{"formula": "AuSbF₄", "sg": "Cmmm", "xc": "optB88-vdW", "remark": "doubtful", "hole conductivity effective mass (directional harmonic mean) [m_e]": 3.842}